Calculated properties

formula & system & theory & remark & Bader charge of Ru (ground state) [e] & Bader charge of Ru (with the core hole, counting its charge) [e] & range of the initial-state Ru 3d5/2 shifts over the like atoms (highest less lowest) [eV] \\
\hline
Ru(0001) slab with an ordered (2×2) overlayer of O adatoms in threefold hcp positions (¼ monolayer) & surface Ru atom (bonded to O and 9 Ru, and to Ru of the adsorbate; 1.1 Å below the adsorbate-free surface's top heavy atom; one of 3 alike) beside the adsorbed product of the step Ru(EtCp)2 → Ru(EtCp)* + EtCp*, coverage 0.99 per nm² & r²SCAN on r²SCAN+rVV10 geometries & the product may have lower forms & 0.23 & -0.08 & 0.11 \\